First-principles data

Calculations on a neutral vacant O site (Va_O) (site 6 of 8) in Ag2Te3Mo3O16 in C2, No. 5 (24-atom cell) with AK13 yield a total spin moment ms of the cell of 2 μ_B and a largest local magnetic moment (spin contribution) of 0.956 μ_B.
With LDA, we obtain for Ni5PtCo in R3m, No. 160 (remark: doubtful: it includes the strain energy of another functional's geometry) an enthalpy of formation of 0.1 eV atom⁻¹.
With PBEsol, we obtain for Ge2SiN4 in R3m, No. 160 a volume per atom of 9 Å³ per atom.
With HSE06, we obtain for the (10-10) surface of Ni3Pt in R-3m, No. 166 (6.0 Å film) a calculated Eg of 0.0 eV.